Simulation summary

rev-vdW-DF2 gives an ultrathin sheet of ordered PtS$_{0.5}$Se$_{1.5}$ (P2/m) (1 layer thick) an ionization potential of 6.0 eV.
vdW-DF2 predicts that an ultrathin sheet of Ti$_4$N$_4$Cl$_3$Br (Fmm2) (1 layer thick) (remark: doubtful) has an ionization potential of 6.8 eV.